Simulation summary

With r²SCAN+rVV10, we obtain for amorphous Si91Sr9 oxynitride with 67% N (remark: a learned potential made the glass) an electronic dielectric constant εel of 3.54 and a static dielectric constant ε0 of 8.36.
With r²SCAN with HSE06's shift, we obtain for Se₀.₄₆Sb₀.₃₄As₀.₂ glass (remark: a learned potential made the glass; this method failed a lab check: Tauc gap, between like materials) a calculated Tauc-plot optical bandgap of 1.103 eV.